Calculated properties

Within LDA, Ni₃In₂Sb₂ (space group #8) (remark: doubtful: it includes the strain energy of another functional's geometry) is found to have a ΔEf of -0.15 eV atom⁻¹.

FeCoSi₄ (space group #166) was studied in SevenNet-l3i5 (machine-learned potential), where its ΔEf equals -0.46 eV atom⁻¹.

An ultrathin sheet of Pt₃Se₄S₂ (space group #146) (1 layer) was studied in LDA, where its ΔEf equals -0.37 eV atom⁻¹.

NaCl-type LaP was studied in MACE-MPA-0 (machine-learned potential), where its ΔEf equals -1.59 eV atom⁻¹. Measurements on LaP (Fm-3m) find a formation enthalpy of -72.2 kcal/mol (NaCl type).

W2MoCrN4 (space group Cm) was studied in r²SCAN (remark: doubtful: it includes the strain energy of another functional's geometry), where its ΔEf equals -0.38 eV atom⁻¹.

beta-SbO₂ was studied in rSCAN (remark: doubtful: it includes the strain energy of another functional's geometry), where its ΔEf equals -1.60 eV atom⁻¹. Experiment gives Sb2O4 (phase not stated) a formation enthalpy of -895.81 kJ/mol (298 K).

Hf2Se3S (space group Cm) was studied in LDA (remark: doubtful: it includes the strain energy of another functional's geometry), where its ΔEf equals -1.41 eV atom⁻¹.

LiZnPTeSe₃ (space group #1) was studied in optB86b-vdW (remark: doubtful: it includes the strain energy of another functional's geometry), where its ΔEf equals -0.40 eV atom⁻¹.

Hf₃Zr₂N₅ (space group #166) was studied in MACE-MPA-0 (machine-learned potential), where its ΔEf equals -1.79 eV atom⁻¹.

Within PBEsol, Nb₂WMo₂ (space group #166) is found to have a ΔEf of -0.09 eV atom⁻¹.

Within PET-OMAD-S+D3(BJ) (machine-learned potential), Al8AsPSb6 (space group Amm2) is found to have a ΔEf of -0.11 eV atom⁻¹.

Within r²SCAN, Mn₂SeTe (space group #160) (remark: not the ground state; doubtful: it includes the strain energy of another functional's geometry) is found to have a ΔEf of -0.67 eV atom⁻¹.

TaMoN₂ (space group #164) was studied in optB88-vdW (remark: doubtful: it includes the strain energy of another functional's geometry), where its ΔEf equals -0.89 eV atom⁻¹.

BPS₃O (space group #1) was studied in PBEsol, where its ΔEf equals -0.75 eV atom⁻¹.

Within PBE, SrCaMo₂O₈ (space group #82) is found to have a ΔEf of -2.55 eV atom⁻¹.

Sn₃Si₄Ge (space group #8) was studied in SCAN, where its ΔEf equals 0.23 eV atom⁻¹.

Pb4Al2TaNbO12 (space group I4/mmm) was studied in LDA (remark: doubtful: it includes the strain energy of another functional's geometry), where its ΔEf equals -2.50 eV atom⁻¹.

VSn₃S₈ (space group #164) was studied in PET-OMat-S (machine-learned potential) (remark: doubtful: it includes the strain energy of another functional's geometry), where its ΔEf equals -0.42 eV atom⁻¹.

An ultrathin sheet of ZrBr (space group #166) (1 layer) was studied in PBEsol (remark: doubtful: it includes the strain energy of another functional's geometry), where its ΔEf equals -1.16 eV atom⁻¹.

Within PBEsol, NiZnSn2 (space group P-3m1) is found to have a ΔEf of -0.19 eV atom⁻¹.

Within SevenNet-0 (machine-learned potential), IrPdSi₂ (space group #31) (remark: doubtful: it relaxed to a cell whose proportions differ from the given one's by over 8%) is found to have a ΔEf of -0.64 eV atom⁻¹.

CaMg2Bi2 (space group P-3m1) was studied in r²SCAN (remark: doubtful: it includes the strain energy of another functional's geometry), where its ΔEf equals -0.70 eV atom⁻¹.

NbWO4 (space group P-421m) was studied in PBE (remark: doubtful: it includes the strain energy of another functional's geometry), where its ΔEf equals -2.22 eV atom⁻¹.

Within PET-MAD-S 1.6 (machine-learned potential), Li2CuGe (space group F-43m) is found to have a ΔEf of -0.34 eV atom⁻¹.